Calculated properties

We ran rSCAN on trigonal InGa3NSb3 (P3m1) (remark: doubtful: it includes the strain energy of another functional's geometry) and found that its formation energy is 0.11 eV per atom.